ordered YHf0.5Ti1.5Ir2 (C222)
functional: PET-OMat-S (machine-learned potential)
bulk modulus: 141 GPa

GaHg2AgSeS3 (Cm)
functional: PET-OMAD-S (machine-learned potential)
bulk modulus: 59 GPa

Al2MgPt9 (P-3m1)
functional: PET-OMat-S (machine-learned potential)
bulk modulus: 194 GPa

Al3Ru4Ti (I4/mmm)
functional: HSEsol
bulk modulus: 242 GPa

HfZr2SSe5 (Cm)
functional: PET-OMAD-S+D3(BJ) (machine-learned potential)
bulk modulus: 44 GPa

ordered Mg0.25Cd0.25Hg0.5Te (Pm)
functional: PET-MAD-S 1.6 (machine-learned potential)
bulk modulus: 39 GPa

MnIrCaSi2 (I-4m2)
functional: DFT (PBEsol)
bulk modulus: 133 GPa

ordered ZnTe0.875S0.125 (P3m1)
functional: PET-OMat-S (machine-learned potential)
bulk modulus: 45 GPa

Ga7NP3Bi3 (R3m)
functional: PET-OMat-S (machine-learned potential)
bulk modulus: 47 GPa

Pt5SiP (P4/mmm)
functional: MACE-MPA-0 (machine-learned potential)
bulk modulus: 230 GPa

TiWInC (P63mc)
functional: DFT (PBEsol)
bulk modulus: 177 GPa

ZnAg2SiTe4 (I-4)
functional: PET-OMat-S (machine-learned potential)
bulk modulus: 41 GPa

ZnLiCsF6 (P312)
functional: PET-MAD-S 1.6 (machine-learned potential)
bulk modulus: 22 GPa

AlInO3 (C2/m)
functional: rVV10
bulk modulus: 134 GPa

Ti2InS (R3m)
functional: PET-MAD-S 1.6 (machine-learned potential)
bulk modulus: 108 GPa

AlKCs2H6 (Fm-3m)
functional: DFT-LDA
bulk modulus: 28 GPa